According to GGA-PBEsol, a (010)-oriented Ag2GeTe3 surface (No. 36) (t_film = 3.8 Å) has a conduction band minimum below the vacuum level of 4.0 eV.